Computed values

| crystal | space group | case | method | remark | result |
|---|---|---|---|---|---|
| BiPtTiO6 | C2 | - | r²SCAN+rVV10 | - | E_f -1.70 eV per atom |
| TiWN2 | P4/mmm | - | r2SCAN meta-GGA | - | E_f -0.87 eV per atom |
| NaMnP | R-3m | - | r2SCAN meta-GGA | - | volume 19.8 Å3/atom |
| Ni2SnO5 | C2/m | - | r²SCAN+U+rVV10 | - | maximum local magnetic moment 1.63 μ_B; saturation magnetisation μ_0M_s 0.00 T; energy by which FM order is favored over the best competing order -4 meV per magnetic atom |
| AlSn2Bi | Pmm2 | - | r²SCAN+rVV10 | - | E_f 0.07 eV per atom |
| Ni4AgZn4Al | P4/mmm | - | r²SCAN+rVV10 | the magnetic order is undecided | maximum local magnetic moment 0.20 μ_B; saturation magnetisation μ_0M_s 0.04 T; magnitude of the spin polarization at the Fermi level 7 %; energy by which FM order is favored over the best competing order 1 meV per magnetic atom |
| Au2GaSi2 | Pmm2 | - | r2SCAN meta-GGA | - | theoretical bandgap 0.00 eV |
| Zn2HfSnN4 | I-4 | - | r²SCAN+rVV10 | - | volume 13.4 Å3/atom |
| Au2RuMoO6 | Pm | - | r2SCAN meta-GGA | the magnetic order is undecided | maximum local magnetic moment 0.35 μ_B; saturation magnetisation μ_0M_s 0.05 T; magnitude of the spin polarization at the Fermi level 44 %; energy by which FM order is favored over the best competing order 0.0 meV per magnetic atom |
| Ni4Sb3Te2 | P-6m2 | - | r2SCAN meta-GGA | - | volume 19.7 Å3/atom |
| FePd2Te2 | P21/m | - | r2SCAN meta-GGA | - | net magnetization 0.62 Bohr magnetons per atom |
| HfSn3O5 | P21/c | - | r²SCAN+rVV10 | - | theoretical density 7.44 g cm⁻³; formation energy ΔE_cp relative to the most competing phases 45 meV atom⁻¹; cohesive energy per atom 5.70 eV per atom |
| Cu2GeO4 | I41/a | - | r²SCAN+U | - | theoretical min. direct gap 1.96 eV |
| Y6FeNi (010) surface | P21/m | - | r2SCAN meta-GGA | - | surface energy 1.06 J/m2 |
| Y2Cr2S5 | P21/m | - | r²SCAN+rVV10 | - | theoretical min. direct gap 0.63 eV |
| Sc3O4 | Cc | - | r2SCAN meta-GGA | - | net magnetization 0.00 Bohr magnetons per atom |
| Cs5Ni2Fe3O10 | I-42d | - | r²SCAN+U | - | volume 18.2 Å3/atom |
| Zn2Ni2O5 | C2/m | - | r²SCAN+U | - | E_f -1.27 eV per atom |
| Hf3V7CrAl | P3m1 | double counting: fixed, bands: r2scan, kelvin: 600 | r²SCAN+DMFT at 600 K with a fixed double counting | - | share of the density of states projected onto magnetic ions at the poorer gap edge in dynamical mean-field theory (0 if there is no gap or a wide band sets it) 0.00 % |
| BaMn2Cr2F12 | P-4m2 | - | r2SCAN meta-GGA | - | E_f -3.22 eV per atom |
| Fe3GaC | R-3m | - | r2SCAN meta-GGA | - | theoretical density 7.34 g cm⁻³; formation energy ΔE_cp relative to the most competing phases 134 meV atom⁻¹; cohesive energy per atom 4.86 eV per atom; D(E_F) 0.45 per eV per atom |
| CeTm2O4 | R-3m | - | r²SCAN+U | 4f moments left out | net magnetization 0.00 Bohr magnetons per atom |
| Mn2ZnC | P63/mmc | - | r2SCAN meta-GGA | - | bulk modulus B_0 141 GPa |
| Li2MnGe (103) surface | I4/mmm | - | r2SCAN meta-GGA | - | surface energy 0.31 J/m2 |